1. trigonal CoAg2Al3 (P3m1, No. 156), -3% uniaxial strain along [1-100]: DFT (PBE) DOS near E_F (about ±0.2 eV) 0.501 states/eV per atom, spin polarization around the Fermi energy -19.12 %, highest spin moment of any atom 0.535 μ_B, uniaxial stress (tension positive) -2.631 GPa
2. tetragonal TiIn (P4/mmm, No. 123): r2SCAN meta-GGA DOS near E_F (about ±0.2 eV) 0.710 states/eV per atom, ⟨v_F⟩ 4.022 10⁵ m/s, Hill-averaged shear modulus G_H 62.19 GPa, E_Hill 156.1 GPa, second-order elastic constant C11 188.0 GPa, second-order elastic constant C12 59.90 GPa